Calculations on anti-Th3P4-type Nd₄Sb₃ with r2SCAN+rVV10 yield a volume-specific absorption cross-section σ_abs/V of a small sphere in H₂O (400–700 nm) of 15 μm²/μm³ and a volume-specific absorption cross-section σ_abs/V of a small sphere in H₂O (700–1350 nm) of 8.9 μm²/μm³. With DFT (r2SCAN), we obtain for InAu₃Ag₂ [Cmmm] a maximum ρλ over the transport axes of 10.6 ×10⁻¹⁶ Ω m². Calculations on Hg₂P₃Cl [C2/c] with DFT (r2SCAN) yield a number of electrons in occupied 5d states per Hg atom of 9.9, an occupied Hg 5d band centre relative to the VBM of -6.75 eV, a number of electrons in occupied 3p states per P atom of 3.6, a number of electrons in occupied 3p states per Cl atom of 5.7 and an occupied Cl 3p band centre relative to the VBM of -2.27 eV. With r2SCAN+rVV10, we obtain for TaBa₄P₄ [P4₂/nmc] a mean Ba Bader volume of 30.2 Å^3, a mean Ta Bader volume of 15.6 Å^3 and a mean P Bader volume of 38.0 Å^3. With r2SCAN+rVV10, we obtain for La4ScTe5 [I4/mmm] a volume-specific absorption cross-section σ_abs/V of a small sphere in H₂O (400–700 nm) of 16 μm²/μm³ and a volume-specific absorption cross-section σ_abs/V of a small sphere in H₂O (700–1350 nm) of 23 μm²/μm³. Calculations on Au₆Cu₅Pd [Cmmm] with DFT (r2SCAN) yield a maximum ρλ over the transport axes of 11.0 ×10⁻¹⁶ Ω m². With DFT (r2SCAN), we obtain for ZnAg₈Mg₂ [Imm2] a magnitude of e²qQ/h at the Zn site of 5.58 MHz and a highest Zn NQR frequency of 1.52 MHz. Calculations on MoInZnF₆ [P312] with r2SCAN+U yield a bulk modulus divided by modulus of rigidity of 3.32, a P-wave velocity VP of 3.54 km/s, a shear wave velocity of 1.64 km/s, a Debye-averaged speed of sound of 1.85 km/s, a Debye temperature θD of 214 K and a minimum phonon thermal conductivity of 0.57 W m⁻¹ K⁻¹.